First-principles data

Within r²SCAN on r²SCAN+rVV10 geometries, a surface Hf atom (bonded to 7 O; 1.6 Å below the adsorbate-free surface's top heavy atom) beside reacted SiMe3Cl (split into C3H9Si (on O) and Cl (on Hf)) on hydroxylated (-111) surface of monoclinic HfO2 with 2.3 terminal and 2.3 bridging OH groups per nm² (adsorbed at a surface density of 0.76 × 10¹⁴ per cm²) (remark: other products may be lower) is found to have a net Bader charge of the hafnium atom in the ground state of 2.69 e and an atoms-in-molecules (AIM) charge on Hf with the core vacancy present and its charge counted of 2.84 e.